Calculated properties

- YInCO (R-3m): HSE06 hybrid DFT density 6.190 g/cm³, mean distance to the nearest neighbour 2.250 Å, lattice constant a 3.595 Å, lattice constant c 33.33 Å, mean distance from the In site to its first shell of neighbours 2.154 Å
- NiSbY (P6_3/mmc): WC (remark: doubtful: the k-mesh, or the interpolation on it, may be too coarse) density of states within about 0.2 eV of the Fermi level 0.443 states/eV per atom
- Hg2InRbSe4 (I222), on the lattice of CsHg2InSe4: HSE06 hybrid DFT calculated band gap 2.49 eV
- Cs2HgSe2 (I4/mmm): r2SCAN meta-GGA (remark: without LO-TO splitting) highest zone-center phonon frequency 259 cm-1
- Br6InLi2Rb (R-3): PET-MAD-S 1.6 (machine-learned potential) shear modulus (Hill average) 7.43 GPa, Young's modulus (Hill average) 19.00 GPa, elastic constant C11 32.78 GPa, elastic constant C12 9.96 GPa, elastic constant C13 6.94 GPa, elastic constant C33 20.19 GPa
- YSc2In3Te4S2 (C2): MN12-SX calculated band gap 1.35 eV
- Br6CaCsSb (P312): PET-OMAD-S (machine-learned potential) shear modulus (Hill average) 3.72 GPa, Young's modulus (Hill average) 10.07 GPa, elastic constant C11 18.74 GPa, elastic constant C12 12.41 GPa, elastic constant C13 6.44 GPa, elastic constant C33 17.28 GPa
- HgZnSeTe (P3m1): DFT (PBEsol) formation energy -0.31 eV/atom
- AlInLi2Se4 (I-4): r2SCAN meta-GGA hole mass (harmonic mean over directions) 0.659 m_e
- Al3AsP2 (Imm2): DFT (PBEsol) calculated band gap 1.33 eV
- BaCuGe2 (R-3m): r2SCAN meta-GGA phonon-limited resistivity at 300 K 30.1 μΩ cm
- Sn2Ge3Si3 (Cm): r2SCAN+rVV10 formation energy 0.08 eV/atom